Calculated properties

A neutral Zn vacancy defect in intermetallic ZrCu4Zn (space group F-43m) (24-atom cell, from the pure elements) was studied in r²SCAN-L (remark: doubtful: it includes the strain energy of another functional's geometry), where its ΔEf equals 1.76 eV. Within r²SCAN-L, neutral H at an interstitial site in zirconium tantalum tungsten carbide Zr2Ta2WC5 (space group C2/m) (30-atom cell, from the pure elements) (remark: doubtful: it includes the strain energy of another functional's geometry) is found to have a ΔEf of 1.82 eV. The neutral Ga self-interstitial in indium gallium aluminum nitride In2Ga2AlN5 (space group Cm) (30-atom cell, from the pure elements) was studied in r²SCAN, where its ΔEf equals 6.75 eV. A neutral Sc vacancy in Y2ScAs2 (space group P4/mbm) (30-atom cell, from the pure elements) was studied in PBEsol, where its ΔEf equals 2.03 eV. A neutral Ge vacancy defect (site 4 of 10) in SnGe10Si (space group Cm) (36-atom cell, from the pure elements) was studied in SevenNet-0 (machine-learned potential), where its ΔEf equals 1.14 eV. Within WC, a neutral In vacancy defect (next to 5 Ag and 6 In) in intermetallic NiAg3In6 (space group P3m1) (30-atom cell, from the pure elements) (remark: doubtful: it includes the strain energy of another functional's geometry) is found to have a ΔEf of 0.76 eV. Within r²SCAN, a neutral Zr-on-Sb antisite (4-fold site) in Zr3Pt4Sb4 (space group I-42m) (33-atom cell, from the pure elements) is found to have a ΔEf of 1.73 eV. Within PET-OMat-S (machine-learned potential), a neutral Ga antisite on the As site (site 5 of 7) in Ga7AlAs7Sb (space group R3m) (48-atom cell, from the pure elements) is found to have a ΔEf of 1.83 eV. Neutral H at an interstitial site in Si4Sn3Ge (space group P-43m) (32-atom cell, from the pure elements) was studied in PET-OMat-S (machine-learned potential), where its ΔEf equals 0.92 eV. A neutral Te vacancy (next to 2 Cd and 2 Hg) in CdHg3Te4 (space group P-4m2) (32-atom cell, from the pure elements) was studied in r²SCAN+D4, where its ΔEf equals 2.29 eV. Within r²SCAN, a neutral Cu antisite on the Ga site in intermetallic AuCu5Ga2 (space group I4/mmm) (32-atom cell, from the pure elements) is found to have a ΔEf of 0.26 eV. Within PBEsol, a neutral In vacancy defect (next to 1 As and 3 P) in In3Ga3P2As4 (space group P3m1) (48-atom cell, from the pure elements) (remark: doubtful) is found to have a ΔEf of 3.56 eV. A neutral Ti vacancy defect (site 1 of 3) in hafnium titanium carbide Hf5Ti3C8 (space group P1) (48-atom cell, from the pure elements) was studied in r²SCAN, where its ΔEf equals 9.63 eV. Within rev-vdW-DF2, a neutral Ga antisite on the B site in GaBSb2 (space group R3m) (28-atom cell, from the pure elements) (remark: doubtful: it includes the strain energy of another functional's geometry) is found to have a ΔEf of -1.30 eV. Within PET-OMat-S (machine-learned potential), a neutral Mn antisite on the Zn site in manganese zinc carbide Mn2ZnC (space group P6_3/mmc) (32-atom cell, from the pure elements) is found to have a ΔEf of 0.72 eV. A neutral Rh vacancy in SrRhGeSi2 (space group I4mm) (25-atom cell, from the pure elements) was studied in PET-MAD-S 1.6 (machine-learned potential), where its ΔEf equals 3.10 eV. Within PET-OMat-S (machine-learned potential), a neutral Na vacancy in NaBiTi2O6 (space group R3) (40-atom cell, from the pure elements) is found to have a ΔEf of 3.62 eV. A neutral Ge vacancy defect (next to 1 S and 5 Te) in Ge6SSeTe4 (space group P1) (24-atom cell, from the pure elements) was studied in PET-OMAD-S (machine-learned potential), where its ΔEf equals 0.25 eV. Within rVV10, a neutral S vacancy defect (site 6 of 8) in vanadium molybdenum tantalum sulfide VMo2TaS8 (space group P3m1) (36-atom cell, from the pure elements) is found to have a ΔEf of 3.01 eV. The neutral Cu self-interstitial in intermetallic RuPt2CuAl2 (space group P-4m2) (24-atom cell, from the pure elements) was studied in r²SCAN+SOC (remark: doubtful: it includes the strain energy of another functional's geometry), where its ΔEf equals -0.91 eV. A neutral Pt vacancy defect in intermetallic PtCu6 (space group R-3) (28-atom cell, Cu-rich) was studied in HSE06 (remark: doubtful: it includes the strain energy of another functional's geometry), where its ΔEf equals 1.05 eV. A neutral W vacancy defect (4-fold site) in tungsten carbide W4C3 (space group I4/mmm) (35-atom cell, C-rich) was studied in PET-MAD-S 1.6 (machine-learned potential), where its ΔEf equals 0.78 eV. A neutral Zn vacancy defect (site 3 of 3) in intermetallic Ca2Au3Zn4Al (space group P-4m2) (30-atom cell, from the pure elements) was studied in PBEsol, where its ΔEf equals 0.76 eV. A neutral In antisite on the Au site (next to 6 Au, 1 In, 3 Mg and 4 Sc) in intermetallic MgSc2Au4In (space group R-3m) (32-atom cell, from the pure elements) was studied in PBEsol, where its ΔEf equals 0.76 eV.